TaNb3As2P2 in Cm was studied in PET-OMat-S (machine-learned potential), where its bulk modulus B0 equals 177 GPa.